compound & case & method & remark & result \\
\hline
amorphous Al2O3 with 7.2 OH per nm² & MoCl5 adsorbed on a full inhibitor layer of ethanol (bound by EtOH + OH* → C2H5O* + H2O; 5.4 per nm²), less one molecule per cell,, 1.11 nm² cell & transition-state theory on HSE06-D3(BJ)//r2SCAN+rVV10 & not checked against measurements; one patch of a glass that a learned potential made; the slab has a lower form; with estimated vibrations & Arrhenius activation energy of molecular desorption at 400 °C 0.87 eV; log10 of the molecular desorption rate constant in s⁻¹ at 250 °C 11.1; log10 of the molecular desorption rate constant in s⁻¹ at 400 °C 12.9 \\
amorphous Ta2O5 with 4.7 OH per nm² & H2O adsorbed on a full inhibitor layer of trimethoxy(propyl)silane (bound by Si(nPr)(OMe)3 + H* → SiC5H13O2* + CH4O; 1.6 per nm²), 1.27 nm² cell & transition-state theory on r2SCAN+rVV10 & this method missed its lab check on layers' densities and losses; one patch of a glass that a learned potential made; the slab has a lower form & Arrhenius activation energy of molecular desorption at 250 °C 0.45 eV; log10 of the prefactor of molecular desorption in s⁻¹ at 250 °C 15.5; log10 of the molecular desorption rate constant in s⁻¹ at 150 °C 10.1; log10 of the molecular desorption rate constant in s⁻¹ at 250 °C 11.2; log10 of the molecular desorption rate constant in s⁻¹ at 350 °C 11.9; log10 of the molecular desorption rate constant in s⁻¹ at 450 °C 12.3 \\
amorphous Si3N4 film surface with NH2 and NH site densities of 4.3 and 4.3 nm⁻², respectively & butanethiol adsorbed, slab cell with a surface area of 1.16 nm² & transition-state theory on r2SCAN+rVV10 & not checked against measurements; one patch of a glass that a learned potential made; the slab has a lower form & Arrhenius activation energy of molecular desorption at 250 °C 0.67 eV; log10 of the prefactor of molecular desorption in s⁻¹ at 250 °C 17.4; log10 of the molecular desorption rate constant in s⁻¹ at 150 °C 9.4; log10 of the molecular desorption rate constant in s⁻¹ at 250 °C 10.9; log10 of the molecular desorption rate constant in s⁻¹ at 350 °C 11.9; log10 of the molecular desorption rate constant in s⁻¹ at 450 °C 12.7 \\
a-SiO2 with an OH site density of 4.1 sites/nm² & tricarbonyl(trimethylenemethane)ruthenium adsorbed on a full inhibitor layer of butylphosphonic acid (bound by BuPO3H2 + OH* → PC4H10O3* + H2O; 3.4 per nm²), less one molecule per cell,, slab cell with a surface area of 1.45 nm² & transition-state theory on optB88-vdW//r2SCAN+rVV10 & not checked against measurements; one patch of a glass that a learned potential made; the slab has a lower form; with estimated vibrations & Arrhenius activation energy of molecular desorption at 250 °C 0.83 eV; log10 of the molecular desorption rate constant in s⁻¹ at 150 °C 7.6; log10 of the molecular desorption rate constant in s⁻¹ at 250 °C 9.5; log10 of the molecular desorption rate constant in s⁻¹ at 350 °C 10.8 \\
amorphous TiO2 with 4.1 OH per nm² & tricarbonyl(cycloheptatriene)molybdenum adsorbed, 1.46 nm² cell & transition-state theory on rev-vdW-DF2//r2SCAN+rVV10 & not checked against measurements; one patch of a glass that a learned potential made & Arrhenius activation energy of molecular desorption at 250 °C 0.76 eV; log10 of the molecular desorption rate constant in s⁻¹ at 150 °C 9.2; log10 of the molecular desorption rate constant in s⁻¹ at 250 °C 11.0; log10 of the molecular desorption rate constant in s⁻¹ at 350 °C 12.2; log10 of the molecular desorption rate constant in s⁻¹ at 450 °C 13.0 \\
pristine Ru(0001) & tricarbonyl(trimethylenemethane)ruthenium adsorbed on a full inhibitor layer of (dimethylamino)trimethylsilane (bound by SiMe3(NMe2) → SiC5H14N* + ½ H2; 1.9 per nm²), less one molecule per cell,, slab cell with a surface area of 1.57 nm² & transition-state theory on r2SCAN+rVV10 & not checked against measurements; with estimated vibrations & Arrhenius activation energy of molecular desorption at 250 °C 3.92 eV; log10 of the prefactor of molecular desorption in s⁻¹ at 250 °C 18.2; log10 of the molecular desorption rate constant in s⁻¹ at 150 °C -28.6; log10 of the molecular desorption rate constant in s⁻¹ at 250 °C -19.6; log10 of the molecular desorption rate constant in s⁻¹ at 350 °C -13.6 \\
a-HfO2 with an OH site density of 6.7 sites/nm² & methoxo(methyl)bis(methylcyclopentadienyl)hafnium adsorbed on a full inhibitor layer of aniline (bound by aniline + OH* → C6H6N* + H2O; 4.2 per nm²), less one molecule per cell,, slab cell with a surface area of 1.19 nm² & transition-state theory on ωB97M-V//r2SCAN+rVV10 & not checked against measurements; one patch of a glass that a learned potential made; with estimated vibrations & Arrhenius activation energy of molecular desorption at 250 °C 1.00 eV; log10 of the molecular desorption rate constant in s⁻¹ at 150 °C 6.8; log10 of the molecular desorption rate constant in s⁻¹ at 250 °C 9.1; log10 of the molecular desorption rate constant in s⁻¹ at 350 °C 10.6 \\
bare TiN(100) & MoOCl4 adsorbed on a full inhibitor layer of butanethiol (bound by BuSH → C4H9S* + ½ H2; 5.6 per nm²), less one molecule per cell,, 1.78 nm² cell & transition-state theory on r2SCAN+rVV10 & not checked against measurements; it binds more strongly between the inhibitors; rates may be too high at low temperature; the adsorbed precursor is ionized, so this holds only at about one per cell; the reference layer relaxed to a lower form; with estimated vibrations & Arrhenius activation energy of molecular desorption at 400 °C 1.20 eV; log10 of the prefactor of molecular desorption in s⁻¹ at 400 °C 16.6; log10 of the molecular desorption rate constant in s⁻¹ at 250 °C 5.0; log10 of the molecular desorption rate constant in s⁻¹ at 400 °C 7.6; log10 of the molecular desorption rate constant in s⁻¹ at 550 °C 9.2 \\
pristine Mo(110) & MoCl5 adsorbed on a full inhibitor layer of N,N-dimethylaniline (bound by PhNMe2 → C8H10N* + ½ H2; 2.0 per nm²), slab cell with a surface area of 1.54 nm² & transition-state theory on optB88-vdW//r2SCAN+rVV10 & not checked against measurements; with estimated vibrations & Arrhenius activation energy of molecular desorption at 400 °C 2.42 eV; log10 of the molecular desorption rate constant in s⁻¹ at 250 °C -5.3; log10 of the molecular desorption rate constant in s⁻¹ at 400 °C -0.1; log10 of the molecular desorption rate constant in s⁻¹ at 550 °C 3.2 \\
pristine W(110) & bis(ethylcyclopentadienyl)ruthenium adsorbed on a full inhibitor layer of ethanol (bound by EtOH → C2H5O* + ½ H2; 6.7 per nm²), slab cell with a surface area of 1.48 nm² & transition-state theory on r2SCAN+rVV10 & not checked against measurements; with estimated vibrations & Arrhenius activation energy of molecular desorption at 250 °C 0.54 eV; log10 of the prefactor of molecular desorption in s⁻¹ at 250 °C 18.2; log10 of the molecular desorption rate constant in s⁻¹ at 150 °C 11.8; log10 of the molecular desorption rate constant in s⁻¹ at 250 °C 13.0 \\
pristine Co(0001) & tetrakis(dimethylamido)hafnium adsorbed on a full inhibitor layer of aniline (bound by aniline → C6H6N* + ½ H2; 2.0 per nm²), slab cell with a surface area of 1.47 nm² & transition-state theory on rev-vdW-DF2//r2SCAN+rVV10 & not checked against measurements; the inhibitors move aside, over an unknown barrier; with estimated vibrations & Arrhenius activation energy of molecular desorption at 250 °C 0.85 eV; log10 of the molecular desorption rate constant in s⁻¹ at 150 °C 8.9; log10 of the molecular desorption rate constant in s⁻¹ at 250 °C 10.9; log10 of the molecular desorption rate constant in s⁻¹ at 350 °C 12.2 \\
native oxide of Co metal (wurtzite CoO(0001) model, 5.7 bridging OH groups per nm²) & HfCl4 adsorbed on a full inhibitor layer of acetylacetone (enol) (bound by Hacac + OH* → C5H7O2* + H2O; 2.8 per nm²), slab cell with a surface area of 1.40 nm² & transition-state theory on optB88-vdW//r2SCAN+rVV10 & not checked against measurements; this method nearly closes the oxide's gap; with estimated vibrations & Arrhenius activation energy of molecular desorption at 250 °C 2.11 eV; log10 of the molecular desorption rate constant in s⁻¹ at 150 °C -7.2; log10 of the molecular desorption rate constant in s⁻¹ at 250 °C -2.4; log10 of the molecular desorption rate constant in s⁻¹ at 350 °C 0.9 \\